Calculations on Na5LiO3 [Cmme] with DFT (PBE) yield a theoretical band gap of 2.12 eV.
Calculations on ordered Au2Se0.5S0.5 [P4mm] with HSE06 hybrid DFT yield a theoretical band gap of 0.48 eV.